monoclinic HfO2, tungsten-on-hafnium substitution (WHf), total magnetization (μB): 0 for q = +2, 1 for q = +1 by HISS (remark: such values missed their lab check) → reorganisation energy λ for q = +2, starting at the q = +1 equilibrium geometry 0.98 eV, electron–phonon coupling strength (Huang–Rhys factor) in charge state +2, from the geometry of charge state +1 18, accepting-mode phonon energy ħΩ for charge state +2, along the +2/+1 configuration coordinate 49 meV, reorganisation energy λ for q = +1, starting at the q = +2 equilibrium geometry 1.02 eV, electron–phonon coupling strength (Huang–Rhys factor) in charge state +1, from the geometry of charge state +2 19, accepting-mode phonon energy ħΩ for charge state +1, along the +2/+1 configuration coordinate 49 meV
diamond cubic Si (Fd-3m), S on Si's site next to interstitial Cl, net spin 0 μB at charge +1 and 1 μB at charge 0 by HSE06 (remark: it has rearranged away from the named sites; such values missed their lab check) → reorganisation energy λ for q = +1, starting at the q = 0 equilibrium geometry 0.45 eV
GaN, nitrogen vacancy paired with hydrogen in an interstitial position (V_N–H_i), total magnetization (μB): 1 for q = +1, 0 for q = 0 by HSE06 (remark: one charge is never the lowest (negative U); such values missed their lab check) → reorganisation energy λ for q = +1, starting at the q = 0 equilibrium geometry 1.05 eV, electron–phonon coupling strength (Huang–Rhys factor) in charge state +1, from the geometry of charge state 0 36, accepting-mode phonon energy ħΩ for charge state +1, along the +1/0 configuration coordinate 26 meV, reorganisation energy λ for q = 0, starting at the q = +1 equilibrium geometry 1.08 eV, electron–phonon coupling strength (Huang–Rhys factor) in charge state 0, from the geometry of charge state +1 33, accepting-mode phonon energy ħΩ for charge state 0, along the +1/0 configuration coordinate 30 meV
alpha-quartz SiO2, antimony-on-silicon substitution (SbSi), net spin moment: 1 μB for charge 0, 0 μB for charge -1, metastable defect configuration for charge 0 by HISS (remark: such values missed their lab check) → reorganisation energy λ for q = 0, starting at the q = -1 equilibrium geometry 1.49 eV, electron–phonon coupling strength (Huang–Rhys factor) in charge state 0, from the geometry of charge state -1 54, accepting-mode phonon energy ħΩ for charge state 0, along the 0/-1 configuration coordinate 22 meV, reorganisation energy λ for q = -1, starting at the q = 0 equilibrium geometry 1.70 eV, electron–phonon coupling strength (Huang–Rhys factor) in charge state -1, from the geometry of charge state 0 51, accepting-mode phonon energy ħΩ for charge state -1, along the 0/-1 configuration coordinate 28 meV